We ran PBEsol on GaScIn2N4 [C2/m] (remark: without LO-TO splitting) and found that its ω_max(Γ) is 596 1/cm.

When Ca4SbTe2Cl [I4/mmm] is calculated with HSE06, the calculated minimum direct band gap is 1.966 eV and the harmonic mean of the directional hole effective masses is 0.585 m0.

We ran N12 on AuBiS2 [R-3m] (+1.5% biaxial strain in the (0001) plane) (remark: without LO-TO splitting) and found that its ω_max(Γ) is 388 1/cm.

When PtS [P42/m] is calculated with GFN1-xTB (tight binding), the lowest zone-center optical phonon frequency (negative if imaginary) is 60.60 1/cm.

When Zr2CrN [R-3m] is calculated with r²SCAN, the average volume per atom is 16.8 Å³ per atom.

When CaAg3B [P-6m2] is calculated with PBEsol, the in-plane ρλ product is 19.98 10⁻¹⁶ Ω m², the c-axis resistivity scaling figure of merit (ρ_0λ) is 7.310 10⁻¹⁶ Ω m², the polycrystalline Poisson's ratio ν (Hill average) is 0.370, the longitudinal wave velocity of the polycrystalline aggregate is 4.013 km s⁻¹, the shear sound speed (polycrystalline) is 1.824 km s⁻¹ and the θ_D from the mean sound velocity is 234.5 K.

When Sn3Ge4 [R-3m] is calculated with PBEsol (remark: metallic, and in good metals electrons carry most of the heat; the lattice part leaves out scattering by electrons, so may be too high), the lowest zone-center optical phonon frequency (negative if imaginary) is 25.46 1/cm, the lattice thermal conductivity at room temperature, averaged over x, y and z is 16.82 W/(m K), the phonon thermal conductivity κ_ph in the plane normal to c at room temperature is 18.23 W/(m K), the κ_ph ∥ c at room temperature is 13.99 W/(m K) and the average κ_L at room temperature (isotopically pure) is 18.00 W/(m K).

We ran rVV10 on SnPt3S4Se2Te2 [P1] and found that its near-Fermi-level density of states (DOS, window half-width ≈ 0.4 eV) is 0.208 states/eV per atom, its G_H is 25.46 GPa, its Hill-averaged Young's modulus is 64.54 GPa, its largest normal-mode wavenumber at the simulation cell's Brillouin-zone center is 273.9 1/cm, its formation energy referenced to the Cm phases of Pt2S2SeTe and Sn2S2SeTe is -26.00 meV/atom and its polycrystalline Poisson's ratio ν (Hill average) is 0.268.